{"compound": "monoclinic HfO2", "system": "Ni_i defect, charge -1, spin 1/2, about C1 symmetry, nucleus: Hf with 7 O at 2.10 to 2.26 Å and 1 Ni at 2.71 Å, 2.71 Å from the atom with the most spin", "method": "r2SCAN on HSE06 geometries", "remark": "hardly checked against measurements for such a metal; this charge is never the stable one; the orbital term is left out, and may be large; the isotropic part lacks core polarization", "A_iso(¹⁷⁷Hf) [MHz]": -8.11, "b(¹⁷⁷Hf) in A∥ = a + 2b [MHz]": 1.17}